Calculated properties

formula, space group, system, method, remark, result
trigonal PtZr3SSe7, "P3m1, trigonal", -, rVV10, -, wavenumber of the lowest-lying optical phonon at the Brillouin zone centre (negative if imaginary) 17.41 1/cm
alpha′-Ag3In, Pm-3m, -, PET-OMat-S (machine-learned potential), -, wavenumber of the lowest-lying optical phonon at the Brillouin zone centre (negative if imaginary) 84.50 1/cm
tetragonal lithium strontium silver oxide LiSr2AgO4, "P4/mmm, tetragonal", "+3% uniaxial deformation along [001], cell otherwise fixed", rVV10, -, wavenumber of the lowest-lying optical phonon at the Brillouin zone centre (negative if imaginary) 84.96 1/cm
orthorhombic titanium tantalum cobalt silicide TiTaCo2Si2, "Amm2, orthorhombic", -3.6% biaxial strain parallel to (010), r²SCAN, -, wavenumber of the lowest-lying optical phonon at the Brillouin zone centre (negative if imaginary) 97.92 1/cm
orthorhombic ordered BaSe0.25S0.5Te0.25, "Pmmm, orthorhombic", +0.5% [001] uniaxial strain, PBEsol, -, wavenumber of the lowest-lying optical phonon at the Brillouin zone centre (negative if imaginary) 40.23 1/cm; average high-frequency dielectric constant 5.475; direction-averaged n(0) 2.340
cubic rubidium calcium bromide, "Pm-3m, cubic", -, PET-MAD-S 1.6 (machine-learned potential), -, wavenumber of the lowest-lying optical phonon at the Brillouin zone centre (negative if imaginary) 19.51 1/cm
cubic Ti-Rh-Co compound TiRhCo4, "F-43m, cubic", -, PBEsol, -, wavenumber of the lowest-lying optical phonon at the Brillouin zone centre (negative if imaginary) 112.0 1/cm
Hg3BeSeTe3, Pmm2, -, HSE06, -, wavenumber of the lowest-lying optical phonon at the Brillouin zone centre (negative if imaginary) 23.03 1/cm
L12-ordered Au3Cu, -, -, PET-MAD-S 1.6 (machine-learned potential), -, wavenumber of the lowest-lying optical phonon at the Brillouin zone centre (negative if imaginary) 79.65 1/cm
rhombohedral hafnium carbide Hf5C, "R-3m, rhombohedral", -, r²SCAN+D3(BJ), -, wavenumber of the lowest-lying optical phonon at the Brillouin zone centre (negative if imaginary) 40.07 1/cm
tetragonal titanium copper germanide Ti2CuGe, "P4/mmm, tetragonal", -, r²SCAN, -, wavenumber of the lowest-lying optical phonon at the Brillouin zone centre (negative if imaginary) 118.6 1/cm
monoclinic lithium oxide LiO8, "Cm, monoclinic", +4.5% shear deformation between [010] and [100], PBEsol, "doubtful: the cells may differ in a second way, such as a distortion that only some of them made, so their differences needn't come from the stated change", wavenumber of the lowest-lying optical phonon at the Brillouin zone centre (negative if imaginary) -35.61 1/cm